First-principles data

formula  symmetry  case  method  remark  result
aluminium nitride (AlN)  -  Al$_{N}$ center, total magnetic moment 3 μB for q = +1 and 2 μB for q = 0  DD-r2SCAN  such values missed their lab check  relaxation energy (charge +1, from the geometry of charge 0) 0.86 eV; Huang Rhys factor (charge +1, from the geometry of charge 0) 19; effective phonon energy (charge +1, along the +1/0 configuration coordinate) 38 meV; relaxation energy (charge 0, from the geometry of charge +1) 0.77 eV; Huang Rhys factor (charge 0, from the geometry of charge +1) 17; effective phonon energy (charge 0, along the +1/0 configuration coordinate) 37 meV
monoclinic zirconium(IV) oxide  P2$_{1}$/c, #14  C$_{i}$ center, M$_{tot}$ = 1 μ_B at q = -1, M$_{tot}$ = 0 μ_B at q = -2, metastable state at q = -2  DD-r2SCAN  one charge is never the lowest (negative U); such values missed their lab check  relaxation energy (charge -1, from the geometry of charge -2) 1.21 eV; Huang Rhys factor (charge -1, from the geometry of charge -2) 27; effective phonon energy (charge -1, along the -1/-2 configuration coordinate) 40 meV; relaxation energy (charge -2, from the geometry of charge -1) 1.22 eV; Huang Rhys factor (charge -2, from the geometry of charge -1) 25; effective phonon energy (charge -2, along the -1/-2 configuration coordinate) 43 meV
InGaZnO4  P2/m  Li on Zn's site next to N on O's site, with its cations ordered, on the O site with 2 Ga + 2 Zn neighbours at a mean 1.99 Å, net spin 1 μB at charge +3 and 2 μB at charge +2, in a metastable form at charge +2  r²SCAN  one charge is never the lowest (negative U); such values missed their lab check  relaxation energy (charge +3, from the geometry of charge +2) 1.29 eV; Huang Rhys factor (charge +3, from the geometry of charge +2) 48; effective phonon energy (charge +3, along the +3/+2 configuration coordinate) 23 meV; effective phonon energy (charge +2, along the +3/+2 configuration coordinate) 23 meV
elemental silicon (Si)  -  Si$_{i}$-Zn$_{Si}$ complex, total magnetic moment 0 μB for q = +2 and 1 μB for q = +1  r²SCAN  it has rearranged away from the named sites; such values missed their lab check  relaxation energy (charge +2, from the geometry of charge +1) 0.01 eV; Huang Rhys factor (charge +2, from the geometry of charge +1) 0.31; effective phonon energy (charge +2, along the +2/+1 configuration coordinate) 34 meV; relaxation energy (charge +1, from the geometry of charge +2) 0.01 eV; Huang Rhys factor (charge +1, from the geometry of charge +2) 0.31; effective phonon energy (charge +1, along the +2/+1 configuration coordinate) 34 meV
cubic diamond (carbon)  -  Y$_{C}$ center, total magnetic moment 0 μB for q = +1 and 1 μB for q = 0  HISS  the spin is unsure; may be a broken-symmetry spin state; such values missed their lab check  relaxation energy (charge +1, from the geometry of charge 0) 0.12 eV; Huang Rhys factor (charge +1, from the geometry of charge 0) 1.2; effective phonon energy (charge +1, along the +1/0 configuration coordinate) 97 meV; relaxation energy (charge 0, from the geometry of charge +1) 0.13 eV; Huang Rhys factor (charge 0, from the geometry of charge +1) 1.3; effective phonon energy (charge 0, along the +1/0 configuration coordinate) 104 meV
rutile SnO2  P42/mnm  Pd on Sn's site, net spin 1 μB at charge +1 and 0 μB at charge 0  HSE06  such values missed their lab check  relaxation energy (charge +1, from the geometry of charge 0) 0.68 eV; Huang Rhys factor (charge +1, from the geometry of charge 0) 18; effective phonon energy (charge +1, along the +1/0 configuration coordinate) 28 meV; relaxation energy (charge 0, from the geometry of charge +1) 0.97 eV; Huang Rhys factor (charge 0, from the geometry of charge +1) 23; effective phonon energy (charge 0, along the +1/0 configuration coordinate) 35 meV
θ-aluminum(III) oxide  C2/m, #12  Vac$_{Al}$ center, at the Al site with 4 O neighbors (average distance 1.77 Å), spin moment 1 μB in the -2 charge state and 0 μB in the -3 charge state  r²SCAN  an unsure charge correction; such values missed their lab check  relaxation energy (charge -2, from the geometry of charge -3) 0.91 eV; Huang Rhys factor (charge -2, from the geometry of charge -3) 13; effective phonon energy (charge -2, along the -2/-3 configuration coordinate) 56 meV; relaxation energy (charge -3, from the geometry of charge -2) 1.38 eV; Huang Rhys factor (charge -3, from the geometry of charge -2) 19; effective phonon energy (charge -3, along the -2/-3 configuration coordinate) 64 meV
A-lanthanum sesquioxide  -  Si$_{La}$ center, M$_{tot}$ = 1 μ_B at q = 0, M$_{tot}$ = 0 μ_B at q = -1, metastable state at q = -1  DD-r2SCAN  one charge is never the lowest (negative U); depends on the cell's size; such values missed their lab check  relaxation energy (charge 0, from the geometry of charge -1) 0.76 eV; Huang Rhys factor (charge 0, from the geometry of charge -1) 23; effective phonon energy (charge 0, along the 0/-1 configuration coordinate) 25 meV; relaxation energy (charge -1, from the geometry of charge 0) 0.66 eV; Huang Rhys factor (charge -1, from the geometry of charge 0) 19; effective phonon energy (charge -1, along the 0/-1 configuration coordinate) 25 meV
gallium monoarsenide (GaAs)  -  Vac$_{As}$-B$_{Ga}$ complex, total magnetic moment 0 μB for q = +3 and 1 μB for q = +2  DD-r2SCAN  one charge is never the lowest (negative U); such values missed their lab check  relaxation energy (charge +3, from the geometry of charge +2) 0.45 eV; Huang Rhys factor (charge +3, from the geometry of charge +2) 36; effective phonon energy (charge +3, along the +3/+2 configuration coordinate) 12 meV; relaxation energy (charge +2, from the geometry of charge +3) 0.19 eV; Huang Rhys factor (charge +2, from the geometry of charge +3) 18; effective phonon energy (charge +2, along the +3/+2 configuration coordinate) 10 meV
tetragonal SrTiO3  I4/mcm  Os on Ti's site, net spin 3 μB at charge +1 and 2 μB at charge 0  DD-r2SCAN  depends on the cell's size; may include a distortion of the host itself; such values missed their lab check  relaxation energy (charge +1, from the geometry of charge 0) 0.86 eV; Huang Rhys factor (charge +1, from the geometry of charge 0) 16; effective phonon energy (charge +1, along the +1/0 configuration coordinate) 44 meV; relaxation energy (charge 0, from the geometry of charge +1) 0.81 eV; Huang Rhys factor (charge 0, from the geometry of charge +1) 14; effective phonon energy (charge 0, along the +1/0 configuration coordinate) 45 meV
gallium mononitride (GaN)  -  Vac$_{Ga}$-Zn$_{Ga}$ complex, total magnetic moment 1 μB for q = +1 and 0 μB for q = 0  HISS  the same atoms are lower as another defect; such values missed their lab check  relaxation energy (charge +1, from the geometry of charge 0) 0.73 eV; Huang Rhys factor (charge +1, from the geometry of charge 0) 17; effective phonon energy (charge +1, along the +1/0 configuration coordinate) 37 meV; relaxation energy (charge 0, from the geometry of charge +1) 0.76 eV; Huang Rhys factor (charge 0, from the geometry of charge +1) 17; effective phonon energy (charge 0, along the +1/0 configuration coordinate) 39 meV
ferroelectric orthorhombic hafnium(IV) oxide  -  O$_{i}$ center, total magnetic moment 0 μB for q = 0 and 1 μB for q = -1  r²SCAN  a lower electronic state was found; one charge is never the lowest (negative U); such values missed their lab check  relaxation energy (charge 0, from the geometry of charge -1) 2.10 eV; Huang Rhys factor (charge 0, from the geometry of charge -1) 42; effective phonon energy (charge 0, along the 0/-1 configuration coordinate) 47 meV; effective phonon energy (charge -1, along the 0/-1 configuration coordinate) 35 meV
rutile TiO2  P42/mnm  Re on Ti's site, net spin 0 μB at charge +3 and 1 μB at charge +2  DD-r2SCAN  depends on the cell's size; such values missed their lab check  relaxation energy (charge +3, from the geometry of charge +2) 0.99 eV; Huang Rhys factor (charge +3, from the geometry of charge +2) 24; effective phonon energy (charge +3, along the +3/+2 configuration coordinate) 35 meV; relaxation energy (charge +2, from the geometry of charge +3) 0.96 eV; Huang Rhys factor (charge +2, from the geometry of charge +3) 25; effective phonon energy (charge +2, along the +3/+2 configuration coordinate) 32 meV
α-quartz silicon(IV) oxide  P3$_{2}$21, #154  Zr$_{Si}$-Al$_{Si}$ complex, total magnetic moment 1 μB for q = 0 and 0 μB for q = -1  DD-r2SCAN  the pair isn't bound at some charges; such values missed their lab check  relaxation energy (charge 0, from the geometry of charge -1) 1.59 eV; Huang Rhys factor (charge 0, from the geometry of charge -1) 45; effective phonon energy (charge 0, along the 0/-1 configuration coordinate) 30 meV; relaxation energy (charge -1, from the geometry of charge 0) 1.74 eV; Huang Rhys factor (charge -1, from the geometry of charge 0) 43; effective phonon energy (charge -1, along the 0/-1 configuration coordinate) 35 meV
cubic yttrium sesquioxide  Ia$\bar{3}$, #206  Bi$_{Y}$ center, on Y bonded to 6 O at 2.28 Å on average, magnetization 1 μB per cell at charge -1 and 0 μB per cell at charge -2, not the lowest-energy form at charge -2  DD-r2SCAN  one charge is never the lowest (negative U); such values missed their lab check  relaxation energy (charge -1, from the geometry of charge -2) 1.29 eV; Huang Rhys factor (charge -1, from the geometry of charge -2) 76; effective phonon energy (charge -1, along the -1/-2 configuration coordinate) 14 meV; relaxation energy (charge -2, from the geometry of charge -1) 1.36 eV; Huang Rhys factor (charge -2, from the geometry of charge -1) 71; effective phonon energy (charge -2, along the -1/-2 configuration coordinate) 16 meV
h-boron nitride  P6$_{3}$/mmc, #194  Be$_{B}$ center, total magnetic moment 1 μB for q = 0 and 0 μB for q = -1  r²SCAN  such values missed their lab check  relaxation energy (charge 0, from the geometry of charge -1) 0.16 eV; Huang Rhys factor (charge 0, from the geometry of charge -1) 2.2; effective phonon energy (charge 0, along the 0/-1 configuration coordinate) 23 meV; relaxation energy (charge -1, from the geometry of charge 0) 0.17 eV; Huang Rhys factor (charge -1, from the geometry of charge 0) 2.7; effective phonon energy (charge -1, along the 0/-1 configuration coordinate) 27 meV
4H-carborundum  -  C$_{i}$-S$_{C}$ complex, h configuration on the C sublattice, M(q = 0) = 0 μ_B, M(q = -1) = 1 μ_B  r²SCAN  it has rearranged away from the named sites; such values missed their lab check  relaxation energy (charge 0, from the geometry of charge -1) 0.48 eV; Huang Rhys factor (charge 0, from the geometry of charge -1) 8.0; effective phonon energy (charge 0, along the 0/-1 configuration coordinate) 54 meV; effective phonon energy (charge -1, along the 0/-1 configuration coordinate) 52 meV; emission width at 0 K (hole capture at charge -1) 0.41 eV
sinoite (disilicon dinitride oxide)  -  O$_{N}$ center, total magnetic moment 0 μB for q = +1 and 1 μB for q = 0  r²SCAN  one charge is never the lowest (negative U); from an extrapolated curve; such values missed their lab check  relaxation energy (charge 0, from the geometry of charge +1) 3.16 eV
zinc monoxide (ZnO)  -  Vac$_{Zn}$-N$_{O}$ complex, M$_{tot}$ = 2 μ_B at q = +1, M$_{tot}$ = 1 μ_B at q = 0, metastable state at q = +1  r²SCAN  one charge is never the lowest (negative U); from an extrapolated curve; such values missed their lab check  relaxation energy (charge 0, from the geometry of charge +1) 1.24 eV; Huang Rhys factor (charge 0, from the geometry of charge +1) 37
alpha-quartz germanium(IV) oxide  P3$_{1}$21, #152  P$_{Ge}$ center, total magnetic moment 1 μB for q = 0 and 0 μB for q = -1  r²SCAN  one charge is never the lowest (negative U); such values missed their lab check  relaxation energy (charge 0, from the geometry of charge -1) 1.16 eV; Huang Rhys factor (charge 0, from the geometry of charge -1) 41; effective phonon energy (charge 0, along the 0/-1 configuration coordinate) 23 meV; relaxation energy (charge -1, from the geometry of charge 0) 1.11 eV; Huang Rhys factor (charge -1, from the geometry of charge 0) 37; effective phonon energy (charge -1, along the 0/-1 configuration coordinate) 24 meV
beta-trisilicon tetranitride  -  H$_{i}$-C$_{N}$ complex, on N bonded to 3 Si at 1.73 Å on average, magnetization 0 μB per cell at charge +2 and 1 μB per cell at charge +1, not the lowest-energy form at charge +1  r²SCAN  one charge is never the lowest (negative U); the pair isn't bound at some charges; one charge would lose its carrier to a band; from an extrapolated curve; such values missed their lab check  relaxation energy (charge +2, from the geometry of charge +1) 1.27 eV; Huang Rhys factor (charge +2, from the geometry of charge +1) 19
ordered Hf$_{0.5}$Zr$_{0.5}$O$_{2}$  Pc, #7  Vac$_{Zr}$-Vac$_{O}$ complex, at an O site coordinated by 2 Hf and 1 Zr (mean distance 2.11 Å), magnetic moment 0 μB in charge state +2 and 1 μB in charge state +1, metastable configuration in charge state +2  HSE06  a lower electronic state was found; one charge would lose its carrier to a band; such values missed their lab check  relaxation energy (charge +2, from the geometry of charge +1) 1.08 eV; relaxation energy (charge +1, from the geometry of charge +2) 1.79 eV
monoclinic gallium sesquioxide  -  Vac$_{Ga}$-F$_{O}$ complex, CN(Ga site) = 4 O at 1.84 Å on average, CN(O site) = 3 Ga at 1.91 Å on average, total moment 3 μ_B in the +1 charge state and 2 μ_B in the 0 charge state, using the metastable structure of the +1 charge state  DD-r2SCAN  such values missed their lab check  relaxation energy (charge +1, from the geometry of charge 0) 1.22 eV; Huang Rhys factor (charge +1, from the geometry of charge 0) 33; effective phonon energy (charge +1, along the +1/0 configuration coordinate) 32 meV; relaxation energy (charge 0, from the geometry of charge +1) 1.57 eV; Huang Rhys factor (charge 0, from the geometry of charge +1) 40; effective phonon energy (charge 0, along the +1/0 configuration coordinate) 36 meV
stibnite diantimony trisulfide  -  N$_{i}$ center  r2SCAN+rVV10 with HSE06 band edges  a lower state may be missing; unreliable, as a larger cell changes the relaxation energy greatly  relaxation energy (electron capture at charge +3) 0.25 eV; mean phonon energy (electron capture at charge +3) 30 meV